Calculated properties

According to DFT-r2SCAN, Ag2 Zn1 Zr1 (space group F-43m) has a reflectance dip wavelength of 400 nm and a reflectance at the dip of 29 %.
At the DFT-r2SCAN level, Ni5Zn6 (space group Immm) shows a reflectance dip wavelength of 400 nm and a reflectance at the dip of 34 %.
At the DFT-r2SCAN level, Ag1 Sr2 Zn3 (space group Cm) shows a reflectance dip wavelength of 700 nm and a reflectance at the dip of 60 %.
According to DFT-r2SCAN, Mo1 Pt1 Ti2 (space group Fm-3m) has a reflectance dip wavelength of 690 nm and a reflectance at the dip of 56 %.
At the DFT-r2SCAN level, Al1 Mo4 W1 (space group C2/m) shows a reflectance dip wavelength of 410 nm and a reflectance at the dip of 56 %.
At the r²SCAN+rVV10 level, Ag2 Au1 Te2 (space group C2/m) shows a reflectance dip wavelength of 480 nm and a reflectance at the dip of 40 %.
At the DFT-r2SCAN level, Bi1 Ge2 Y2 (space group P4/mbm) shows a reflectance dip wavelength of 440 nm and a reflectance at the dip of 46 %.
According to DFT-r2SCAN, Tb1 Zn12 (space group I4/mmm) has a reflectance dip wavelength of 660 nm and a reflectance at the dip of 60 %.
At the DFT-r2SCAN level, fluorite-type LaH2 (space group Fm-3m) shows a reflectance dip wavelength of 460 nm and a reflectance at the dip of 8 %.
According to DFT-r2SCAN, La1 Ni1 Rh1 (space group P-6m2) has a reflectance dip wavelength of 480 nm and a reflectance at the dip of 55 %.
According to DFT-r2SCAN, C1 Cu1 Ni1 Y2 (space group P4/mmm) has a reflectance dip wavelength of 590 nm and a reflectance at the dip of 45 %.
At the DFT-r2SCAN level, Cu3 Ta4 (space group P6/mmm) shows a reflectance dip wavelength of 560 nm and a reflectance at the dip of 53 %.
At the DFT-r2SCAN level, Hf2 Ir1 Zn1 (space group P21/m) shows a reflectance dip wavelength of 440 nm and a reflectance at the dip of 42 %.
At the DFT-r2SCAN level, B2 Ta1 Ti1 (space group Amm2) shows a reflectance dip wavelength of 450 nm and a reflectance at the dip of 42 %.
At the DFT-r2SCAN level, Be3 Ru2 (space group P4/mbm) shows a reflectance dip wavelength of 500 nm and a reflectance at the dip of 44 %.
According to DFT-r2SCAN, Al4 Au3 La1 (space group P4/mmm) has a reflectance dip wavelength of 420 nm and a reflectance at the dip of 44 %.
At the DFT-r2SCAN level, Ru5 Ta3 (space group Cmmm) shows a reflectance dip wavelength of 650 nm and a reflectance at the dip of 53 %.
At the DFT-r2SCAN level, Au1 Ga5 Sr2 (space group Cmcm) shows a reflectance dip wavelength of 490 nm and a reflectance at the dip of 56 %.
At the DFT-r2SCAN level, Ge1 N1 Sc3 (space group Cmcm) shows a reflectance dip wavelength of 720 nm and a reflectance at the dip of 36 %.
At the DFT-r2SCAN level, B3 Os2 (space group P63/mmc) shows a reflectance dip wavelength of 610 nm and a reflectance at the dip of 36 %.
At the DFT-r2SCAN level, La1 Pt1 Zn4 (space group Pmma) shows a reflectance dip wavelength of 620 nm and a reflectance at the dip of 53 %.
According to DFT-r2SCAN, Ga4 Ir3 La2 Rh1 (space group P-4m2) has a reflectance dip wavelength of 630 nm and a reflectance at the dip of 52 %.
At the DFT-r2SCAN level, ThNi2Al3 (space group P6/mmm) shows a reflectance dip wavelength of 700 nm and a reflectance at the dip of 53 %.
At the DFT-r2SCAN level, Hf3 N1 Zr1 (space group Pm-3m) shows a reflectance dip wavelength of 460 nm and a reflectance at the dip of 47 %.